Crystal & Space group & System & Method & Remark & Result \\
\hline
In3AlGa2N6 & P31m & +3% uniaxial deformation along [0001], cell otherwise fixed & DFT (PBEsol) & - & mean NN distance 1.992 Å; d_min(Ga–first shell) 1.955 Å; maximum distance from Ga to its first-shell neighbors 2.045 Å \\
Sn & Ia-3 & - & DFT (PBE) & doubtful & average DOS within approximately ±0.2 eV of the Fermi level 0.318 states/eV per atom \\
ordered Hg0.2Zn0.8S0.6Se0.4 & Cm & -1% (0001) biaxial strain & DFT (PBEsol) & - & maximum distance from Zn to its first-shell neighbors 2.438 Å; strain perpendicular to the (0001) plane 0.689 % \\
CoPd2Pt & P2/m & - & DFT (PBEsol) & - & average DOS within approximately ±0.2 eV of the Fermi level 1.354 states/eV per atom; average band velocity magnitude at EF 2.762 10⁵ m/s; spin polarization ratio near the Fermi energy -56.93 %; highest spin moment of any atom 2.018 μB; Drude plasma energy ħω_p averaged over directions 6.051 eV; orientationally averaged ρλ figure of merit 6.131 10⁻¹⁶ Ω m² \\